Computed values

According to r2SCAN, the Zn–F complex (Zn_Ga–F_i) in wurtzite GaN in P6_3mc (charge 0, C1 symmetry, local vibrational mode: the 2nd highest of 2, mainly a stretch of Zn-F, in a phonon gap) (remark: the structure may be metastable in r2SCAN) has a mode kinetic energy fraction on the defect F of 0.40, a fractional contribution to the kinetic energy of the mode from one nitrogen atom located 1.52 Å from the defect fluorine of 0.35, a kinetic energy fraction of the mode localized on a Zn neighbor at 1.94 Å from the defect F of 0.18 and an angle between the c axis and the displacement of the defect F atom of 67 deg.